First-principles data

At the r²SCAN+rVV10 level, amorphous tin indium zinc oxide (Sn0.65In0.21Zn0.14O1.755) (remark: a learned potential made the glass) shows a density of 6.50 g/cm³.
According to r²SCAN+rVV10, amorphous Hf80Al20 oxynitride with 50% N (remark: a learned potential made the glass; this method failed its lab check; its conductivities tend to be low) has a Allen-Feldman thermal conductivity at 300 K of 0.784 W/(m K) and a thermal diffusivity at 300 K of 0.322 mm²/s.